- non-crystalline InGaZnO4 carrying 6.9 OH per nm² of surface, surface Ga atom (bonded to 4 O, and to Cl of the adsorbate; 2.3 Å below the adsorbate-free surface's top heavy atom) beside the adsorbed product of the step O-H* + O-ZrCl3* → (O)2ZrCl2* + HCl (earlier: ZrCl4 binds at O-H and loses Cl as HCl), coverage 0.86 per nm²: HSE06 ΔSCF on r²SCAN+rVV10 geometries (remark: its lab check passed, but had no case like this; one small patch, and a learned potential made the glass; the surface is metastable, as it has a lower form; the product may have lower forms) ΔEB(Ga 2p3/2) relative to the substrate line 0.41 eV
- bare (010)-oriented β-Ga2O3 surface, surface Ga atom (bonded to 3 O, and to Br of the adsorbate; 0.1 Å below the adsorbate-free surface's top heavy atom; Ga-O 1.76 to 1.87 Å, Ga-adsorbate Br 2.57 Å) beside reacted HBr (split into Br (on Ga) and H (on O)), coverage 0.73 per nm²: HSE06 ΔSCF on r²SCAN+rVV10 geometries (remark: its lab check passed, but had no case like this; the surface is metastable, as it has a lower form; other products may be lower) ΔEB(Ga 2p3/2) relative to the substrate line 0.14 eV
- bare GaN(10-10), surface Ga atom (bonded to 3 N, and to Cl of the adsorbate; 0.2 Å below the adsorbate-free surface's top heavy atom; one of 2 alike) beside reacted SiCl4 (split into Cl3Si (on Ga and N) and Cl (on Ga)), coverage 1.01 per nm²: r²SCAN ΔSCF on r²SCAN+rVV10 geometries (remark: its lab check passed, but had no case like this; other products may be lower) ΔEB(Ga 2p3/2) relative to the substrate line 0.43 eV, initial-state Ga 2p3/2 chemical shift referenced to the substrate signal 0.36 eV, final-state relaxation term in BE(Ga 2p3/2) − BE(substrate Ga 2p3/2) 0.07 eV
- bare GaAs(110), surface Ga atom (bonded to 3 As, and to C of the adsorbate; 0.3 Å below the adsorbate-free surface's top heavy atom) beside intact adsorbed Pt(MeCp)Me3, coverage 0.74 per nm²: r²SCAN ΔSCF on r²SCAN+rVV10 geometries (remark: its lab check passed, but had no case like this; partly dissociated, with a bond stretched by over 18%) ΔEB(Ga 2p3/2) relative to the substrate line -0.28 eV, initial-state Ga 2p3/2 chemical shift referenced to the substrate signal -0.46 eV, final-state relaxation term in BE(Ga 2p3/2) − BE(substrate Ga 2p3/2) 0.18 eV